Simulation summary

Crystal, Space group, System, Functional, Remark, Result
"amorphous SiO2 with a methylated surface, used as a model of SiOCH, having 2.8 Si-CH3 and 1.4 OH per square nanometer", -, "reaction C2H3O2* + NH3 → AcOH + NH2* at a full inhibitor layer of acetic acid (bound by AcOH + OH* → C2H3O2* + H2O; 0.7 per nm²), 1.45 nm² periodic slab model", r2SCAN+rVV10, one patch of a glass that a learned potential made; the slab may have a lower form, N–Si bond length of the newly formed bond in the product 1.68 angstrom
GaAs (F-43m) with 6.25% of the As atoms replaced by Se (1.4×10²¹ cm⁻³), -, "periodic charge-neutral doping, pristine r2SCAN lattice constants, SOC not included", LAK on r2SCAN geometries, not checked against measurements; the sampled k-points may miss some valleys, EF − EC (undoped host with the same number of electrons in jellium) 0.697 eV
the reaction BN* → B* + N* on Si-terminated CoSi2(111), -, -, r2SCAN+rVV10//rev-vdW-DF2, the same calculation in rev-vdW-DF2 missed its lab check; the saddle has no imaginary mode on a rigid slab, energy barrier for the surface reaction from the adsorbed initial state 2.12 eV
the reaction P2* → 2 P* on Ni/Si-terminated NiSi(111), -, -, harmonic transition-state theory on RPBE//rev-vdW-DF2, -, "log10 kf(200 °C) in s⁻¹ 6.6; log10 kf(300 °C) in s⁻¹ 7.7; log10 kf(400 °C) in s⁻¹ 8.4; log10(k_rev/s⁻¹) at 300 °C, per site at unit coverages 2.4"
Si(100)-(2×1) with one NH2 and one H on each dimer (NH2 all on the same side of the row) and adsorbed SiH3(NiPr2), -, molecularly adsorbed at 0.85 per nm², r2SCAN+rVV10, not checked against measurements, "E_slab+ads − E_slab − E_ads,free -0.50 eV"
non-crystalline Al2O3 with 7.2 surface OH groups per square nanometer, -, "GaCl3 adsorbed on a full inhibitor layer of (dimethylamino)trimethylsilane (bound by SiMe3(NMe2) + H* → SiC3H9* + C2H7N; 2.7 per nm²), 1.11 nm² periodic slab model", transition-state theory on optB88-vdW//r2SCAN+rVV10, not checked against measurements; one patch of a glass that a learned potential made; the slab has a lower form; with estimated vibrations, Arrhenius activation energy for molecular desorption (250 °C) 1.30 eV; log10 of the molecular desorption rate constant in s⁻¹ at 150 °C 2.6; log10 of the molecular desorption rate constant in s⁻¹ at 250 °C 5.6; log10 of the molecular desorption rate constant in s⁻¹ at 350 °C 7.5
non-crystalline SiCN hydrogenated to 39 at.% H (cell formula Si36N22C28H54), -, "one triplet O2 molecule, at the saddle point of the hop through one cell's limiting aperture, centered 1.9 Å from the closest atom of the undeformed glass, nearest contact O–H 2.30 Å", r2SCAN+rVV10, the glass is a bond-switching model; the search can miss sites where the gas takes an electron or reacts, "highest harmonic frequency from the guest-only partial Hessian 1620 cm-1; 2nd highest harmonic frequency of the guest (host atoms fixed) 160 cm-1; ω_harm of the guest (3rd highest mode, fixed host) 140 cm-1; guest harm. vib. freq. (4th highest, glass fixed) 80 cm-1; guest harm. vib. freq. (5th highest, glass fixed) 70 cm-1"
"(Zn, Ti)-codoped w-Al0.67Sc0.33N with Zn on 8.33% and Ti on 8.33% of cation sites", -, "no applied stress, one SQS realization with cell contents Al24Sc16Ti4Zn4N48", r2SCAN meta-GGA, the same calculation in r2SCAN+rVV10 missed its lab check; functionals disagree widely, kt² 25.4 %
SiC, F-43m, "P on Si's site at the coherent twin boundary on (111), a rotation twin, charge +1", PBEsol on r2SCAN geometries, not checked against measurements, "dopant segregation energy at the site closest to the fault plane, taken from the side of the polar fault with the lower dopant energy, negative values meaning segregation is favored 0.142 eV; dopant segregation energy at the most favorable site near the fault, taken from the side of the polar fault with the lower dopant energy, negative values meaning segregation is favored 0.004 eV"
CH2OH adsorbed on Mo(110) precovered with 2.3 (Cp) per nm², -, 1.75 nm² cell, r2SCAN+rVV10//rev-vdW-DF2, the same calculation in rev-vdW-DF2 missed its lab check on clean surfaces, "ΔEf (vs. CH4(g), H2O(g), H2(g)) 0.63 eV"
the reaction SiHF2* → SiF2* + H* on Si-terminated Mo3Si(110), -, -, optB88-vdW//rev-vdW-DF2, not checked against measurements, "energy change of the surface reaction, each species adsorbed on its own 0.38 eV"
β-Ga2O3, -, "Mg_Ga center, charge +1, spin 1, on the Ga site with 6 O at a mean 2.00 Å, about C1 symmetry, nucleus: Ga with 4 O at 1.82 to 1.90 Å, 4.3 Å from the atom with the most spin, mean of 2 alike", DD-PBE0 on HSE06 geometries, "the sign means little, as η is near 1", nuclear quadrupole coupling constant (NQCC) of gallium-69 26.7 MHz